When a nanosheet of vanadium disulfide (VS₂) is calculated with DFT (LDA), the density of states within about 0.2 eV of the Fermi level is 0.965 states/eV per atom and the largest spin moment on one atom is 0.000 μB. We ran PBE+D3(BJ) on a sheet of VTe2 and found that its density of states within about 0.2 eV of the Fermi level is 0.617 states/eV per atom, its spin polarisation near the Fermi level is -18.93 % and its largest spin moment on one atom is 0.719 μB. When a nanosheet of niobium disulfide (NbS₂) (two layers, turned 180°, S over Nb) is calculated with DFT (LDA), the density of states within about 0.2 eV of the Fermi level is 0.643 states/eV per atom. We ran DFT (LDA) on a nanosheet of PtTe and found that its density of states within about 0.2 eV of the Fermi level is 0.627 states/eV per atom. When a nanosheet of Pt₂SeTe is calculated with PBE+D3(BJ), the density of states within about 0.2 eV of the Fermi level is 0.603 states/eV per atom. We ran DFT (LDA) on a nanosheet of niobium diselenide (NbSe₂) (two layers, parallel, Se over Se) and found that its density of states within about 0.2 eV of the Fermi level is 0.894 states/eV per atom. When a nanosheet of yttrium monochloride (YCl) is calculated with DFT (r2SCAN), the density of states within about 0.2 eV of the Fermi level is 1.613 states/eV per atom. We ran r2SCAN+rVV10 on a sheet of TaS2 (two layers, parallel, S over a deeper S) and found that its density of states within about 0.2 eV of the Fermi level is 0.508 states/eV per atom.